First-principles data

Task: estimate the DFT (r2SCAN) result for an O atom (bonded to 2 In, 1 Ga and 1 Zn; 3.25 Å from the defect) at an O vacancy (charge +2; the missing O was bonded to 2 In and 1 Ga; nearest metals Ga at 2.0 Å, In at 2.4 Å, Zn at 2.8 Å, Ga at 2.8 Å and In at 2.8 Å) in low-density amorphous InGaZnO$_{4}$ (4.75 g/cm³) (remark: not checked against measurements; a learned potential made the glass; includes a lasting rearrangement of the glass; without the cell's charged background, about 0.2 eV higher per unit of positive charge; with the core hole its sign may differ).
Answer: initial-state O 1s binding-energy shift (relative to its element's mean in the defect-free film) 0.57 eV and initial-state O 1s binding-energy shift (relative to the same atom without the defect) 0.28 eV